| crystal | space group | case | method | remark | calculated bandgap [eV] |
|---|---|---|---|---|---|
| BeS3Se2Zn4 | I-4m2 | - | HSE06 hybrid DFT | - | 3.4 |
| Al5Co2NiPt2 | Amm2 | - | DFT (PBEsol) | - | 0.0 |
| As2Be2Ge2PSb | P1 | ordering with P1 symmetry, 67% of pairs unlike | r2SCAN meta-GGA | doubtful: a label or description may not fit the structure that was computed | 0.6 |
| BaCd2Se4Tl2 | C2/m | - | B3LYP | - | 2.4 |
| AlCo5IrMo | Amm2 | under biaxial strain of -1.5% in the (100) plane, other dimensions fixed | rSCAN | - | 0.0 |
| ClI3Mo | P6_3mc | constrained to the HfClI3 lattice | r2SCAN+D3(BJ) | - | 1.0 |
| CuSb2Sn | I-42d | (001) in-plane biaxial strain of +0.75% | r2SCAN meta-GGA | - | 0.0 |
| Co3Zn4 | R-3m | constrained to the Ir3Zn4 lattice | AM05 | - | 0.0 |
| LiLuS2 | R-3m | (0001) in-plane biaxial strain of -1.5% | HSE06 hybrid DFT | - | 2.9 |
| NaSScSe | R3m | constrained to the NaYSSe lattice | DFT (PBEsol) | - | 1.6 |
| BrCsF6 | R-3m | -1.5% uniaxial deformation along [0001] | DD-PBE0 | - | 7.6 |
| AsBiCs4O5 | Cm | - | DD-RSH-CAM | - | 5.0 |
| B19 IrW | - | +3.38% shear deformation between [001] and [100] | BEEF-vdW | - | 0.0 |
| Nb2MoSe8 | C2/m | - | HSE06 hybrid DFT | - | 0.0 |
| Ba3SrZr2S4Te4 | Amm2 | - | N12 | - | 0.0 |
| In4O8Si | C2/m | - | HSE06 hybrid DFT | - | 2.8 |
| CrPtF6 | P-1 | spins alternating (010) planes | DFT (PBEsol) | - | 0.5 |
| BiInLaSe4Tl | P2/m | - | HSE06 hybrid DFT | - | 0.6 |
| Hf3Sn | Pm-3n | - | DFT (PBEsol) | - | 0.0 |
| Au2Ba2Zn | C2/m | - | HSE03 | - | 0.0 |
| MgHF | Pmn21 | - | evGW0@PBEsol | - | 8.1 |
| F8Ge2Zr | C2/m | [010] axis strained by +1%, remaining dimensions unchanged | HSE06 hybrid DFT | - | 5.6 |
| C7H4Cl2O | P2_1 | - | vdW-DF3-opt1 | - | 2.4 |
| Co3Ge3PdSi | Cm | (100) in-plane biaxial strain of -2.4% | DFT (PBEsol) | - | 0.0 |
| Ag3Cu4Hf4Pd | Fmm2 | - | HSE06 hybrid DFT | - | 0.0 |
| Al2Co3Mn | Cmmm | at 8 gigapascals | DFT (PBEsol) | - | 0.0 |
| C7H8N4Te | P2_1 | - | HISS | - | 2.7 |
| Co2Ta3V | Fmm2 | - | HSE06 hybrid DFT | - | 0.0 |
| CdCu2GeSe2Te2 | C2 | under biaxial strain of -2.4% in the (010) plane, other dimensions fixed | Hartree-Fock | - | 7.0 |
| Cl5Fr4IK2 | P-3m1 | at 6 gigapascals | HSE06 hybrid DFT | - | 4.3 |
| B3Co6GeHf3Si2 | Fmm2 | - | HSE06 hybrid DFT | - | 0.0 |
| As2FeRhSr | C2 | - | HSE06 hybrid DFT | - | 0.0 |